tetragonal Hg2CdMgS4 (P4mm, #99) by LAK (remark: doubtful: it includes the strain energy of another functional's geometry) -> energy of formation -0.49 eV per atom